Calculated properties

At the r²SCAN+rVV10 level, RbLiBr₂ (space group Cmcm) shows a magnetic moment per atom of 0.00 μ_B/atom. According to DFT (r2SCAN), K₂S₃ (space group Cmc2₁) has a magnetic moment per atom of 0.00 μ_B/atom. According to DFT (r2SCAN), LiCa₂Ge₂ (space group C2/m) has a magnetic moment per atom of 0.00 μ_B/atom. According to r²SCANh, Sc₃AlO₆ (space group R-3) has a magnetic moment per atom of 0.00 μ_B/atom. According to DFT (r2SCAN), Ti3Te4 (space group P63/m) (remark: the magnetic order is undecided) has a magnetic moment per atom of 0.16 μ_B/atom. According to r²SCAN+U, AgVTeO₅ (space group P2₁/c) has a magnetic moment per atom of 0.00 μ_B/atom. At the DFT (r2SCAN) level, AlV3O9 (space group C2/c) shows a magnetic moment per atom of 0.00 μ_B/atom. According to DFT (r2SCAN), Ta₂Ga₅ (space group P4/mbm) has a magnetic moment per atom of 0.00 μ_B/atom. According to r²SCAN+U, CaVSiO5 (space group C2/c) (remark: the magnetic order is undecided) has a magnetic moment per atom of 0.00 μ_B/atom. At the r²SCAN+U level, GeV₃O₉ (space group P4/ncc) shows a magnetic moment per atom of 0.00 μ_B/atom. According to DFT (r2SCAN), ZrCd7 (space group Fm-3m) has a magnetic moment per atom of 0.00 μ_B/atom. At the DFT (r2SCAN) level, Mn₂VGe (space group Fm-3m) shows a magnetic moment per atom of 1.23 μ_B/atom. According to DFT (r2SCAN), La₂Pd₂Sn (space group C2/c) has a magnetic moment per atom of 0.00 μ_B/atom. At the r²SCAN+U level, Cs₄V₂O₇ (space group C2/m) shows a magnetic moment per atom of 0.00 μ_B/atom. According to r²SCAN+rVV10, Rb₂NaP (space group P6₃/mmc) has a magnetic moment per atom of 0.00 μ_B/atom. At the DFT (r2SCAN) level, As8S3 (space group R32) shows a magnetic moment per atom of 0.00 μ_B/atom. At the DFT (r2SCAN) level, Sc₂(SeO₃)₃ (space group P6₃/m) shows a magnetic moment per atom of 0.00 μ_B/atom. At the r²SCAN+U level, CoIn₂O₄ (space group Fd-3m) shows a magnetic moment per atom of 0.00 μ_B/atom. At the r²SCAN+U level, pyroxene NaGe₂VO₆ shows a magnetic moment per atom of 0.00 μ_B/atom. At the DFT (r2SCAN) level, Ca₂In (space group Pnma) shows a magnetic moment per atom of 0.00 μ_B/atom. According to r²SCAN+rVV10, CaZn₂As₂ (space group P-3m1) has a magnetic moment per atom of 0.00 μ_B/atom. According to DFT (r2SCAN), Mn₃GaN (space group Pm-3m) has a magnetic moment per atom of 0.69 μ_B/atom. According to DFT (r2SCAN), CuCd₂GaTe₄ (space group I-4) has a magnetic moment per atom of 0.00 μ_B/atom. At the r²SCAN+rVV10 level, alpha-SnTe shows a magnetic moment per atom of 0.00 μ_B/atom.